[r²SCAN+D4] Cs2Br2Cl3F (space group P3m1) (remark: doubtful: it includes the strain energy of another functional's geometry): energy of mixing from CsBrF2 and CsBrCl2 in the P63/mmc structure = 15.18 meV/atom